Q: What does DFT-PBE give for monoclinic BaNi2GeAs [C2/m, no. 12]?
A: The DOS near E_F (about ±0.2 eV) is 0.650 states/eV per atom.

Q: What does DFT-PBE give for cubic Cu3HgC [Pm-3m, no. 221] (biaxially strained by -2.4% in the (001) plane)?
A: The DOS near E_F (about ±0.2 eV) is 0.299 states/eV per atom, the strain-induced change in total energy is 11.93 meV per atom and the mean in-plane stress (negative in compression) is -6.620 GPa.